First-principles data

Q: What does r²SCAN+rVV10 give for tricarbonyl(trimethylenemethane)ruthenium adsorbed on amorphous SiO<sub>2</sub> with 4.1 Si-CH<sub>3</sub> groups/nm² (1.45 nm² cell) (remark: one patch of a glass that a learned potential made; the slab may have a lower form)?
A: The nearest-neighbor distance from the molecule's H to surface Si is 3.10 angstrom and the Q<sub>Bader</sub>(adsorbate) is -0.01 e.

Task: estimate the RPBE//rev-vdW-DF2 result for CH3C(C)CCCH3 adsorbed on Ru(10-11) (remark: the same calculation in rev-vdW-DF2 missed its lab check).
Answer: formation energy (reference species: CH<sub>4</sub>(g), H<sub>2</sub>(g)) 6.06 eV

Q: What does rev-vdW-DF2 give for surface decomposition of H<sub>2</sub>O* to OH* + H* on the Si termination of TaSi<sub>2</sub>(10-12) (remark: not checked against measurements)?
A: The reaction energy at infinite separation of the adsorbed species is -1.04 eV.

Task: estimate the r²SCAN+rVV10 result for the reaction Si-C + HF → Si-F + H-C of one molecule with one Si-C bond in hydrogenated amorphous silicon carbide (SiC:H) with 42% H (modelled as Si40C44H60) (at one 1.92 Å bond picked as typical, with the attacked Si bonded to 4 C, and the leaving C to 2 H and 2 Si at angles of 103°, 109° and 120° to the bond) (remark: the glass is a bond-switching model; the highest of 2 saddles).
Answer: zero-point correction to E<sub>TS</sub>, with the free gas and the empty glass as reference 0.06 eV

Task: estimate the ωB97M-V//ωB97X-D3(BJ) result for the formation of the SF<sub>4</sub>Cl⁺/F⁻ ion pair in electron collisions with free SF<sub>5</sub>Cl molecules (remark: not checked against measurements).
Answer: thermodynamic threshold energy at 0 K 9.88 eV

Task: estimate the transition-state theory on ωB97M-V//r²SCAN+rVV10 result for the reaction Si-H* + HfCl4 → Si-Cl* + HfHCl3 on H-passivated Si(100)-2×1 with each dimer atom bonded to one H (1.18 nm² cell, gas at 10 Pa) (remark: r2SCAN+rVV10 missed its lab check on sticking probabilities).
Answer: Arrhenius activation energy of the reaction from the adsorbed state at 250 °C 1.25 eV, log10 k<sub>fwd</sub> (k<sub>fwd</sub> in s⁻¹, adsorbed reactant) at 250 °C -0.1, log10 of the back-reaction rate constant in s⁻¹ at 250 °C 9.0 and log10 of the reaction probability per surface collision at 250 °C -11.7

Q: What does r2SCAN give for a Ga atom (bonded to 5 O; to 6 O without the defect; 3.57 Å from the defect) at interstitial H (charge -1; as H on metal; nearest metals Ga at 1.6 Å, Ga at 1.9 Å, Ga at 2.8 Å, Ga at 2.9 Å and Ga at 2.9 Å) in a-Ga<sub>2</sub>O<sub>3</sub> (remark: not checked against measurements; a learned potential made the glass; usually not the lowest form at this charge; without the cell's charged background, about 0.2 eV higher per unit of positive charge; with the core hole its sign may differ)?
A: The Ga 1s binding energy shift in the initial-state approximation, relative to the Ga mean in the pristine film is -0.51 eV and the initial-state gallium 1s core-electron binding energy minus that of the same atom without the defect is -0.02 eV.

Task: estimate the one-shot HSE06 on r²SCAN+rVV10 orbitals and geometries result for a free-standing (101) film of 7 cation layers cut from polar orthorhombic (Pca21) HfO2 (polar axis c, bare) (remark: not checked against measurements; includes the effect of the field from its faces' net charge; it may have no barrier to the lower form; only metastable).
Answer: slab energy in excess of the bulk crystal divided by the total area of both surfaces 1.903 J/m^2 and energy with respect to the bulk monoclinic (P21/c) phase 689.4 meV per cation

Task: estimate the harmonic transition-state theory on rev-vdW-DF2 result for the reaction cyclo[CH(Si)CHCHCHCH]* → (Cp)* + Si* on Si-terminated PtSi(011) (axes b < a < c) (remark: this method missed its lab check on barriers).
Answer: log10(k<sub>1</sub>/s⁻¹), forward step, T = 200 °C 6.3, log10(k<sub>1</sub>/s⁻¹), forward step, T = 300 °C 7.7, log10(k<sub>1</sub>/s⁻¹), forward step, T = 400 °C 8.6 and lg(k<sub>rev</sub>/s⁻¹) at 300 °C, site-normalised, unit coverages 9.6

Q: What does RPBE//rev-vdW-DF2 give for Cl abstraction from SiCl<sub>2</sub>N(C(CH<sub>3</sub>)(NCH<sub>3</sub>))(CH<sub>3</sub>)* by the Si-terminated NiSi<sub>2</sub>(111) surface to give SiClN(C(CH<sub>3</sub>)(NCH<sub>3</sub>))(CH<sub>3</sub>)* and Cl* (remark: not checked against measurements)?
A: The reaction energy at infinite separation of the adsorbed species is -0.22 eV.

Q: What does B2GP-PLYP-D3(BJ)//ωB97X-D3(BJ) give for the gas-phase ion-pair formation e⁻ + NClBr2 → NClBr⁺ + Br⁻ + e⁻ (remark: not checked against measurements)?
A: The thermodynamic threshold energy at 0 K is 7.58 eV.

Task: estimate the r²SCAN+rVV10 result for a free-standing rock-salt (Fm-3m) MgO(110) slab with 10 cation layers (2×2 cell, with 5 HF taken up on each face per 50 Å² cell) (remark: not checked against measurements; some molecules are loosely bound and turn easily; sensitive to the arrangement of H; the k-mesh can miss a band edge).
Answer: ionization energy averaged over both surfaces 7.72 eV, electron affinity referenced to the mean vacuum level of the two surfaces 1.98 eV and calculated VBM–CBM gap (counting any surface states) 5.74 eV

Q: What does r²SCAN-D4//ωB97X-D3(BJ) give for the gas-phase reaction e + FeCl(CO)<sub>2</sub> → CO⁺ + FeCl(CO) + 2e (remark: not checked against measurements; a ground state's spin is unsure)?
A: The thermodynamic threshold energy at 0 K is 14.89 eV.

Task: estimate the one-shot HSE06 on r²SCAN+rVV10 orbitals and geometries result for a substrate-free ZrO<sub>2</sub> film 6 cation layers thick, cut parallel to the (001) plane of the antipolar Pbca crystal (indexed on a 10.1 × 5.3 × 5.1 Å cell, with 2 H2O taken up on each face per 53 Å² cell) (remark: not checked against measurements; sensitive to the arrangement of H; the k-mesh can miss a band edge).
Answer: EA (bulk band edge, mean of both faces) 1.63 eV

Task: estimate the r2SCAN result for an O atom (bonded to 2 Ga and 1 Zn; 2.66 Å from the defect) at interstitial H (charge -1; as H on metal; nearest metals Zn at 1.6 Å, In at 2.0 Å, Zn at 2.5 Å, Zn at 2.5 Å and Ga at 3.0 Å) in a-InGaZnO<sub>4</sub> (remark: not checked against measurements; a learned potential made the glass; usually not the lowest form at this charge; without the cell's charged background, about 0.2 eV higher per unit of positive charge; with the core hole its sign may differ).
Answer: O 1s binding energy shift in the initial-state approximation, relative to the O mean in the pristine film 0.31 eV and initial-state oxygen 1s core-electron binding energy minus that of the same atom without the defect -0.23 eV

Task: estimate the LAK on r²SCAN geometries result for an O atom (neighbours In at 2.09 Å (which has 4 O), In at 2.21 Å (6 O), In at 2.26 Å (6 O), In at 2.27 Å (4 O); 2.47 Å from the defect) at an O vacancy (charge +1; the missing O was bonded to 2 In and 2 Zn; nearest metals Zn at 1.7 Å, In at 2.1 Å, Zn at 2.3 Å, In at 2.4 Å and In at 3.8 Å) in amorphous phase of In-Ga-Zn-O with 3:1:1 cation stoichiometry (remark: a learned potential made the glass; it may ionize in a larger cell; this form is never the stable one in HSE06).
Answer: N<sub>s</sub>↑ − N<sub>s</sub>↓ in the atom's PAW sphere 0.009 electrons and l = 1 projected spin population in the atom's PAW augmentation sphere 0.069 electrons

Q: What does a mean-field microkinetic model on RPBE//rev-vdW-DF2 (worse than guessing on published processes) give for thermal ALD of IrAl on Al/Ir-terminated IrAl(110) from Ir(CH2CHCH2)(CO)3, then Al(N(CH3)2)3, then H2 (doses: 10 Pa for 2 s then 100 Pa for 10 s then 100 Pa for 10 s, with 5 s purges) (remark: this model missed its lab check; growth from the precursor alone may be false; the model has no sink for the precursor's carbon, so any that stays limits growth; no growth of IrAl, with solid C favoured; that may be false, as this functional puts deposition too far uphill; not yet steady)?
A: The net growth per cycle of aluminum at a deposition temperature of 100 °C is 0.00 atoms/nm² and the net growth per cycle of iridium at a deposition temperature of 100 °C is 0.00 atoms/nm².

Task: estimate the r2SCAN result for La substituting for Sc in ScAl<sub>7</sub>N<sub>8</sub> [Cm, monoclinic] (an ordered alloy).
Answer: Bader charge of the La atom in charge state 0 1.78 e

Task: estimate the PBEsol (partly with r²SCAN force constants) + T-matrix and Boltzmann transport result for Zn in an interstitial position in AlN (neutral, 1e20 defects/cm³, averaged over directions) (remark: the same calculation in r2SCAN missed its lab check).
Answer: κ<sub>L</sub> reduction at 300 K 67 % and additional thermal resistivity at 300 K 6.5 m K/kW

Task: estimate the ωB97X-D3(BJ) (ωB97X-V for some structures) result for the gas-phase addition reaction of MoOF<sub>4</sub> with NH<sub>3</sub> giving Mo(NH<sub>2</sub>)(OH)F<sub>4</sub>.
Answer: activation entropy ΔS‡ at 298 K and 1 bar for the singlet pathway from isolated reactants -142.7 J/(mol K) and ZPE contribution to ΔH‡ relative to the separated reactants on the singlet surface -1.2 kJ mol⁻¹

Q: What does HSE06 give for an O vacancy with added N near the interface of amorphous Al2O3 on amorphous InGaZnO4 (0.4 Å into the amorphous Al2O3 from interface 2) (remark: one site in one model; a metastable level; includes a wider rearrangement of the stack; an unsure charge correction; this method missed its lab check)?
A: The thermodynamic charge-state transition energy (+4/+3) measured from the valence band top of amorphous InGaZnO<sub>4</sub> is 2.22 eV.

Q: What does ωB97M-V//ωB97X-D3(BJ) give for the gas-phase dissociative ionization e⁻ + HfCp(OMe)3 → HfCp(OMe)2⁺ + OCH3 + 2 e⁻ (remark: not checked against measurements)?
A: The thermodynamic threshold energy at 0 K is 10.44 eV.

Task: estimate the r²SCAN-D4//ωB97X-D3(BJ) result for electron-induced dipolar dissociation (DD) of an isolated NbCl molecule into Nb⁺ and Cl⁻ (remark: not checked against measurements; an atom's spin-orbit lowering may be too small).
Answer: thermodynamic threshold energy at 0 K 8.01 eV

Task: estimate the ωB97X-D3(BJ) result for gaseous B(OEt) (name: ethoxoboron).
Answer: r(B-O) 1.282 angstrom

Task: estimate the r²SCAN+rVV10 result for wurtzite Al<sub>0.83</sub>Sc<sub>0.17</sub>N doped with 4.17% Lu on the cation sites (stress-free, one quasi-random Al38Sc8Lu2N48 cell, single domain) (remark: not checked against measurements).
Answer: piezoelectric coefficient e<sub>33</sub> 1.98 C m⁻², piezoelectric coefficient e<sub>31</sub> -0.69 C m⁻², piezoelectric coefficient e<sub>15</sub> -0.30 C m⁻² and substrate-clamped piezoelectric coefficient (e<sub>31</sub>,f) -1.60 C m⁻²

Q: What does r²SCAN+rVV10 give for single zinc adatom on a suspended pristine graphene membrane (where it lands, in a periodic sheet of 72 atoms)?
A: The Φ (atom side) is 4.34 eV.

Q: What does optB86b-vdW on r²SCAN geometries give for Ta on Ti's site in TiN [Fm-3m] (remark: not checked against measurements)?
A: The E<sub>sol</sub>(Ta), μ_Ta = E<sub>bulk</sub>(Ta), μ_Ti = E<sub>bulk</sub>(Ti) is 1.55 eV.

Q: What does r2SCAN give for an O atom (bonded to 4 In; 3.93 Å from the defect) at interstitial H (charge +1; as a hydroxyl; nearest metals Zn at 2.4 Å, Zn at 2.5 Å, Ga at 2.6 Å, In at 2.7 Å and In at 2.8 Å) in amorphous phase of In-Ga-Zn-O with 4:2:3 cation stoichiometry (remark: not checked against measurements; a learned potential made the glass; without the cell's charged background, about 0.2 eV higher per unit of positive charge; with the core hole its sign may differ)?
A: The O 1s binding energy shift in the initial-state approximation, relative to the O mean in the pristine film is -0.67 eV and the initial-state oxygen 1s core-electron binding energy minus that of the same atom without the defect is 0.05 eV.

Q: What does r2SCAN give for interstitial In in α-Al2O3 [R-3c] (in the lowest form on its migration path) (remark: a rival form or path lies close; not checked against measurements)?
A: The algebraically smallest eigenvalue of P<sub>ij</sub>, the elastic dipole tensor, in the +1 charge state with E<sub>F</sub> at the valence-band edge (positive if the crystal expands) is 37.5 eV, the intermediate principal value of the elastic dipole tensor (positive = expansive) for charge state +1, Fermi level at the VBM is 42.1 eV and the largest principal value of the elastic dipole tensor in charge state +1 with the Fermi level at the VBM (positive for lattice expansion) is 56.4 eV.

Q: What does r²SCAN with semicore states give for an O atom (bonded to 3 In and 1 Zn at 1.98 to 2.32 Å) in amorphous phase of In-Ga-Zn-O with 10:1:1 cation stoichiometry (defect-free, quenched sample 3) (remark: such values missed their lab check; a learned potential made the glass)?
A: The ¹⁷O quadrupole coupling C_Q (eQV_zz/h) is -2.79 MHz.

Task: estimate the rev-vdW-DF2 result for In in place of one Ta atom 4.0 Å below the Al-terminated Al3Ta(110) surface (remark: this method missed its lab check on pure metals).
Answer: ΔE<sub>sub</sub> (In from InH<sub>3</sub>(g) − 3/2 H<sub>2</sub>(g), Ta to Ta(s)) 0.38 eV

Q: What does transition-state theory on r²SCAN+rVV10 give for tetraisopropoxohafnium adsorbed on a full inhibitor layer of acetylacetone (enol) (bound by Hacac + NH2* → C5H7O2* + NH3; 3.4 per nm²), less one molecule per cell, on amorphous Si<sub>3</sub>N<sub>4</sub> with 4.3 NH<sub>2</sub> and 4.3 NH per 100 Å² of surface (1.16 nm² cell, gas at 10 Pa) (remark: not checked against measurements; crowded by its periodic images; one patch of a glass that a learned potential made; the slab has a lower form; with estimated vibrations)?
A: The log10(equilibrium coverage) of the molecularly adsorbed species at 250 °C, as a fraction of sites and with reactions neglected is -6.3.